DFT results

* FeGa5 in I4/mcm, #140, point defect Zn_Ga (2-fold site), 1 in every 20 substituted: r2SCAN density of states within about 0.4 eV of the Fermi energy 0.409 states/eV per atom, spin polarization around the Fermi energy -21.54 %, maximum spin magnetic moment on a single atom 1.795 μ_B